DFT results

Na2PtS2 (Immm); DFT-PBEsol; volume: 19.7 Å³ per atom
ordered Cs0.5K0.5RbTe (P-3m1); r²SCAN-L; volume: 42.4 Å³ per atom